Computed values

| Crystal | Symmetry | Functional | Remark | Onset of direct absorption at 1 per μm [eV] | Theoretical onset above band gap [eV] | Onset of direct absorption at 10 per μm [eV] | Direct absorption at 589 nm [per μm] | Efficiency of an ideal solar cell 0.5 μm thick by direct absorption [%] |
|---|---|---|---|---|---|---|---|---|
| Ti$_{2}$SnO$_{6}$ | P-31m | r2SCAN shifted to the HSE06 gap | - | 4.18 | 0.71 | 4.49 | 0.00 | 0.0 |
| Cs$_{3}$Tl$_{3}$CrBr$_{8}$ | C2/m | r2SCAN+U+rVV10 shifted to the HSE06 gap | - | 4.47 | 1.54 | 5.82 | 0.00 | 0.8 |
| TlSrLaBr6 | P-31c | r2SCAN shifted to the HSE06 gap + spin-orbit coupling | - | 4.85 | 0.41 | 5.18 | 0.00 | 0.0 |
| Ca$_{2}$AgO$_{2}$(AsO$_{4}$) | Cmc2$_{1}$ | r2SCAN shifted to the HSE06 gap | - | 3.05 | 0.29 | 3.45 | 0.00 | 3.7 |
| LaYO$_{2}$Br$_{2}$ | P4mm | r2SCAN+rVV10 shifted to the HSE06 gap | - | 5.74 | 0.39 | 6.36 | 0.00 | 0.0 |
| Ba3CaPu2O9 | P-3m1 | r2SCAN shifted to the HSE06 gap | - | 3.06 | 0.04 | 4.61 | 0.00 | 2.2 |
| monoclinic Y$_{2}$WO$_{6}$ | - | r2SCAN shifted to the HSE06 gap | - | 4.89 | 0.03 | 5.05 | 0.00 | 0.0 |
| ZnBe$_{2}$Te$_{3}$ | Cc | r2SCAN shifted to the HSE06 gap | - | 3.50 | 0.73 | 3.85 | 0.00 | 1.1 |
| RbNdW2O8 | C2/c | r2SCAN shifted to the HSE06 gap | 4f levels left out | 5.39 | 0.09 | 5.52 | 0.00 | 0.0 |
| BaPbF$_{4}$ | P4/mmm | r2SCAN shifted to the HSE06 gap | - | 6.40 | 1.09 | 6.79 | 0.00 | 0.0 |
| C$_{22}$H$_{24}$N$_{4}$O$_{10}$ | P-1 | r2SCAN+rVV10 shifted to the HSE06 gap | - | 3.16 | 0.06 | 3.51 | 0.00 | 3.0 |
| C10H8MnO6 | C2/c | r2SCAN+rVV10 shifted to the HSE06 gap | - | 3.36 | 0.02 | 3.38 | 0.00 | 1.8 |